Computed values

compound & case & method & remark & result \\
\hline
dissociation of adsorbed EtCp into cyclo[C(CH$_2$CH$_2$)CHCHCHCH]* and H* on the Ru(10$\bar{1}$1) surface & - & harmonic transition-state theory on optB88-vdW//rev-vdW-DF2 & the same calculation in rev-vdW-DF2 missed its lab check on barriers & lg(k$_{fwd}$/s⁻¹) at 200 °C 8.1; lg(k$_{fwd}$/s⁻¹) at 300 °C 8.9; lg(k$_{fwd}$/s⁻¹) at 400 °C 9.5; log10 of the reverse rate constant in s⁻¹ at 300 °C, per site at unit coverages 6.4 \\
La–Ga co-doped polar o-phase ZrO$_2$ (Pca2_1) with La on 3.12% and Ga on 3.12% of cation sites, compensated by vacancies on 1.56% of O sites & fully relaxed, one Zr$_{30}$LaGaO$_{63}$ special quasirandom structure (SQS), single-domain, x_1 along the long axis and x_3 along P, with P referenced to fluorite & GGA-PBEsol & not checked against measurements & piezoelectric constant e$_{33}$ -1.67 C/m2; piezoelectric constant e$_{31}$ -1.42 C/m2; piezoelectric constant e$_{32}$ -1.90 C/m2; piezoelectric constant e$_{15}$ -0.18 C/m2; piezoelectric constant e$_{24}$ 0.63 C/m2 \\